Computed values

DFT-LDA run on MnRuSe2 (space group P-4m2) finished: μ_orb of the most magnetic element = 0.044 μ_B
DFT-LDA run on CoNiCu (space group P3m1), at 12 GPa finished: μ_orb of the most magnetic element = 0.062 μ_B
DFT-LDA run on FeGaPt2 (space group I4/mmm) finished: μ_orb of the most magnetic element = 0.020 μ_B
GGA-PBEsol run on CuNi2 (space group P-3m1), -0.75% biaxial strain in the (0001) plane finished: μ_orb of the most magnetic element = 0.038 μ_B, E_strain = 1.633 meV/atom, avg. in-plane stress (+ = tension) = -3.370 GPa